First-principles data

Within rev-vdW-DF2, RhH(CO)4 adsorbed on CO-precovered Rh(111) with 6.0 CO per nm² (surface cell area 1.01 nm²) (remark: a ligand is bound by another atom than usual; an adsorbed state may be short-lived; it may split as it lands) is found to have a net Bader charge on the adsorbate of -0.42 e, a work function change on adsorption of -0.36 eV and a highest harmonic wavenumber of the adsorbate of 2069 cm-1.
Within HISS + transition-state theory with a kT/h prefactor, an O vacancy near the interface of SiO2 on the (0001) and (000-1) faces of 4H-SiC (5.2 Å into the amorphous SiO2 from interface 1, the Si face, (0001), of 4H-SiC against SiO2, total charge 0, reaction: Si-Si + a free H atom → Si• + H-Si, or a bridge of H) (remark: one path at one site in one model; more than one step, with one saddle converged; not checked against measurements) is found to have a log10 of the zero-point-corrected reverse rate per second (at 125 °C) of -12.6 and a log10 of the zero-point-corrected reverse rate per second (at 400 °C) of -2.0.
A surface Ga atom (bonded to 3 As, and to N of the adsorbate; 0.5 Å below the adsorbate-free surface's top heavy atom) beside intact adsorbed pyridine on bare In0.5Ga0.5As(110) (coverage 0.69 per nm²) was studied in HSE06 ΔSCF on r²SCAN+rVV10 geometries (remark: its lab check passed, but had no case like this; the alloy is an ordered stand-in; its calibration, in a metal, may not carry over), where its core-level Ga 2p3/2 binding energy (from the vacuum level of the adsorbate-free surface, calibrated to one measured line) equals 1121.87 eV.
the first-order saddle point on the gas-phase protolysis pathway from TaHF4 + H2 to TaH2F3 + HF (S = 0 pathway) was studied in ωB97X-D3(BJ), where its magnitude of the imaginary frequency equals 319 cm-1, its Ta-H distance (additional bond between the two reactants) equals 2.13 Å, its Ta-H Mayer bond order (additional bond between the two reactants) equals 0.16 and its total Hirshfeld charge on the first reactant's atoms equals -0.05 e.
Within G0W0@ωB97X-D3(BJ)//ωB97X-D3(BJ), gaseous TiCpMe (name: (cyclopentadienyl)(methyl)titanium) (remark: not checked against measurements) is found to have a binding energy of occupied level 7 (counted from the highest, with levels of like energy grouped) of 13.4 eV, a binding energy of occupied level 8 (counted from the highest, with levels of like energy grouped) of 13.5 eV, a binding energy of occupied level 9 (counted from the highest, with levels of like energy grouped) of 14.0 eV, a binding energy of occupied level 10 (counted from the highest, with levels of like energy grouped) of 17.7 eV, a binding energy of occupied level 11 (counted from the highest, with levels of like energy grouped) of 18.2 eV and a binding energy of occupied level 12 (counted from the highest, with levels of like energy grouped) of 20.5 eV.
Within PBEsol on HSE06 geometries, Y on Hf's site next to Zr on Hf's site in monoclinic HfO2 (space group P21/c) (charge +1, spin 1, about C1 symmetry, nucleus: Hf with 7 O at 2.06 to 2.18 Å, 2.17 Å from the atom with the most spin) (remark: the isotropic part lacks core polarization) is found to have an isotropic ¹⁷⁷Hf hyperfine coupling a of -6.83 MHz and an axial ¹⁷⁷Hf hyperfine coupling b (A∥ = a + 2b) of -0.15 MHz.
a regular Si atom (as a self-trapping site) near the interface of Si4O5N2 on Si(001) (1.8 Å from interface 1 in a-Si4O5N2, coordinated by 4 N) was studied in DFT-HSE06 (remark: one site in one model; shallow levels aren't counted), where its stable charge across the gap of Si equals 0.00 e.
Within ωB97M-V/SMD//B3LYP-D4, F⁻-induced Ta–O bond scission in the Ta2O5 model cluster TaO(OH)2-OTaO(OH)2 in water (pathway with the entering group first bound to the metal, at 1 M etchant with 6 more explicit waters) (remark: this method missed its lab check; includes the metal's uptake of water; the metal may hold too few waters; forms with a further bridge, which can be much lower, were left out) is found to have an electronic energy of the reactant complex relative to the separated reactants of -180.7 kJ/mol, an electronic energy of the first transition state relative to the separated reactants (Ta-F forms) of -161.7 kJ/mol, an electronic energy of the first intermediate relative to the separated reactants (with the bond whole and a new group other than water on the metal) of -215.1 kJ/mol, an electronic energy of the second transition state relative to the separated reactants (H transfer) of -166.7 kJ/mol, an electronic energy of the second intermediate relative to the separated reactants (with the bond whole and a new group other than water on the metal) of -197.0 kJ/mol and an electronic energy of the third transition state relative to the separated reactants (Ta-O breaks) of -154.9 kJ/mol.
An O atom (neighbours Ga at 1.88 Å (which has 4 O), Ga at 1.95 Å (4 O), In at 2.19 Å (6 O), In at 2.58 Å (6 O)) in amorphous multicomponent oxide with In, Ga and Zn cations in a mole ratio of 1:4:1 (no defects, quench #7, broadening = 1 eV, energy calibrated to expt. ZnO peak) was studied in r²SCAN with half a core hole (remark: not checked against measurements; a learned potential made the glass), where its peak cross-section of the O K-edge absorption (1st of 2 peaks) equals 1.55 Mb and its peak cross-section of the O K-edge absorption (2nd of 2 peaks) equals 1.18 Mb.
Within r²SCAN+rVV10, a wurtzite-phase AlN(0001) layer between two aluminum (111) contacts held at the same potential (12 cation planes thick, fcc Al strained to fit the film, abrupt single-domain model, at the interface that the polarization points toward) (remark: not checked against measurements; an electrode reconstructed) is found to have a distance from the film's outermost cations to the electrode's first plane of 2.60 Å, a buckling of the electrode's first plane of 0.17 Å, a Bader charge of the nearer half of the electrode of -3.32 e/nm², a mean Bader charge of the film's outermost N of -2.41 e and a greatest height of the film's N beyond its outermost cations of -0.59 Å.
Within rev-vdW-DF2, the band of the O-H stretch of OH bonded to Hf (the higher in wavenumber of 2 such; one mode per cell) at the reacting site after the step Hf-O-H* + SiH(NMe2)3 → Hf-O-SiH(NMe2)2* + HNMe2 (earlier: HfCl4 binds at O-H and loses Cl as HCl, then H2O replaces the grafted group's Cl with OH, releasing HCl (three times)) on α-cristobalite SiO2(101) with a single-silanol density of 4.9 nm⁻² (cell area 1.6 nm²) (remark: not checked against measurements; the product may have lower forms) is found to have an infrared intensity (per cell, field normal to the surface) of 7.8 km/mol.
Within rev-vdW-DF2, a bilayer of GaSe-type Ga2SSe (Se-Ga-Ga-S from the bottom) on GaS midway between AbbA BccB and AbbA CaaC stacking (sites lettered from the bottom, anions in capitals, strained to a common lattice) (remark: not checked against measurements) is found to have an electrostatic potential step (vacuum above minus below) of -242.6 mV.